First-principles data

r2SCAN predicts that a-ZrO₂–Al₂O₃–HfO₂ (52.8 mol% ZrO₂, 22.7 mol% Al₂O₃, 24.5 mol% HfO₂) (remark: a learned potential made the glass) has a static dielectric constant of 16.7.
r2SCAN predicts that a-ZrO₂–SiO₂–Sc₂O₃ (52.6 mol% ZrO₂, 42.1 mol% SiO₂, 5.3 mol% Sc₂O₃) (remark: a learned potential made the glass) has a static dielectric constant of 13.9.
r2SCAN gives a-B₃₇C₈H₃₀N₂₅ (density 2.038 g/cm³) (remark: a learned potential made the glass) a static dielectric constant of 6.11.
r2SCAN gives amorphous In50Ga30Ge20 oxide (remark: a learned potential made the glass) a static dielectric constant of 13.0.
r2SCAN gives a-SnO₂–Al₂O₃–In₂O₃–Ga₂O₃ (50.7 mol% SnO₂, 23.9 mol% Al₂O₃, 14.9 mol% In₂O₃, 10.4 mol% Ga₂O₃) (remark: a learned potential made the glass) a static dielectric constant of 12.4.
r2SCAN predicts that a-SiO₂–SrO (77 mol% SiO₂, 23 mol% SrO) (remark: a learned potential made the glass) has a static dielectric constant of 6.15.
r2SCAN predicts that a-Si₀.₇₂Al₀.₂₈O₁.₂₆N₀.₄ (remark: a learned potential made the glass) has a static dielectric constant of 6.21.
r2SCAN gives a-Ta₂O₅–Al₂O₃ (68 mol% Ta₂O₅, 32 mol% Al₂O₃) (remark: a learned potential made the glass) a static dielectric constant of 15.3.
r2SCAN gives a-ZrO₂–SiO₂–TeO₂ (21 mol% ZrO₂, 10 mol% SiO₂, 69 mol% TeO₂) (remark: a learned potential made the glass) a static dielectric constant of 18.4.
r2SCAN predicts that amorphous N50Si50 at 2.971 g/cm³ (remark: a learned potential made the glass) has a static dielectric constant of 10.4.
r2SCAN gives a-Al₀.₇₁Hf₀.₂₉O₁.₃₉N₀.₁₇ (remark: a learned potential made the glass) a static dielectric constant of 12.7.
r2SCAN gives a-HfO₂–SiO₂–Nb₂O₅–ZrO₂ (35.6 mol% HfO₂, 33.3 mol% SiO₂, 11.1 mol% Nb₂O₅, 20 mol% ZrO₂) (remark: a learned potential made the glass) a static dielectric constant of 13.8.
r2SCAN predicts that a-Nb₂O₅–TiO₂ (33.3 mol% Nb₂O₅, 66.7 mol% TiO₂) (remark: a learned potential made the glass) has a static dielectric constant of 28.0.
r2SCAN gives a-ZnO-In₂O₃-SnO₂ (molar ratio 69.3:11.7:19) (remark: a learned potential made the glass) a static dielectric constant of 14.0.
r2SCAN predicts that a-In₂O₃-ZnO-SnO₂ (molar ratio 46:30.7:23.4) (remark: a learned potential made the glass) has a static dielectric constant of 16.8.
r2SCAN predicts that a-SnO₂–Al₂O₃–Ga₂O₃ (67.5 mol% SnO₂, 19.9 mol% Al₂O₃, 12.6 mol% Ga₂O₃) (remark: a learned potential made the glass) has a static dielectric constant of 13.8.